DFT results

Sn6CuAg5 (R-3, #148); PET-OMAD-S (machine-learned potential); elastic stiffness constant C44: 26.66 GPa; maximum zone-centre vibrational frequency of the computational cell: 196.9 1/cm; ν_H: 0.399